Calculated properties

vdW-DF3-opt2 run on MgV2O6 [C2/m], at 8 GPa finished: computed minimum direct band gap = 2.521 eV
r2SCAN run on Zr3HfTi2Ge2Si [Amm2] finished: N(E) within ~0.4 eV of EF = 0.623 states/eV per atom, highest zone-center phonon frequency of the computed cell = 432.9 cm-1, formation energy referenced to the P6̄2m phases of Zr₃Ti₃Ge₂Si and Zr₃Hf₃Ge₂Si = 7.528 meV per atom
r2SCAN+D3(BJ) run on trigonal RbNaCdF₆ [No. 149], applied [112̄0]–[0001] shear of +4.5% finished: N(E) within ~0.2 eV of EF = 1.217 states/eV per atom
LDA run on orthorhombic V₃Ru [No. 71] (remark: doubtful: it includes the strain energy of another functional's geometry) finished: formation energy from the elements = -0.27 eV per atom
HSE06 run on rhombohedral CaInSeS [No. 160], cell parameters taken from CaYSeS finished: lowest optical-branch frequency at the BZ center (negative for an imaginary mode) = 88.92 cm-1
HSE06+D3(BJ) run on monoclinic Zr₂TiS₃H₃I₃ [No. 8] (remark: without LO-TO splitting) finished: highest Γ-point phonon frequency = 1261 cm-1
WC run on tetragonal Rb₂KTeH [No. 123] finished: single-crystal elastic constant C13 = 7.24 GPa, single-crystal elastic constant C33 = 31.66 GPa, single-crystal elastic constant C44 = 11.32 GPa, ν (Hill average) = 0.203, longitudinal wave velocity of the polycrystalline aggregate = 2.951 km/s, transverse acoustic velocity vT in polycrystalline form = 1.801 km/s
PET-OMAD-S (machine-learned potential) run on WNbMo6 [Amm2] finished: average volume per atom = 15.6 Å³ per atom
LDA run on hexagonal Zr₂N₂Te [No. 194], under 5 GPa finished: N(E) within ~0.2 eV of EF = 0.107 states/eV per atom
SevenNet-0 (machine-learned potential) run on tetragonal NaLi₂KI₄ [No. 121] finished: formation energy from the elements = -1.38 eV per atom
SCAN+rVV10 run on Na3PO4 [I-42m] finished: computed minimum direct band gap = 4.692 eV
PET-OMAD-S (machine-learned potential) run on monoclinic MgZnSeTe [No. 9] finished: average volume per atom = 27.2 Å³ per atom